Compound  Space group  System  Theory  Remark  Orientationally averaged effective hole mass (harmonic average) [m0]
SnGeSb4Te8  C2/m, No. 12  -  DFT-LDA  doubtful: the gap is so narrow that the bands may be inverted  0.081
YScTa2N4O2  Cm  -  r2SCAN meta-GGA  -  1.363
In6TeS2Se3  Cm, No. 8  -  r2SCAN meta-GGA  -  0.264
NaH3O2  Pbca, No. 61  free-standing 2D crystal, 2 layers thick  rVV10  doubtful  7.015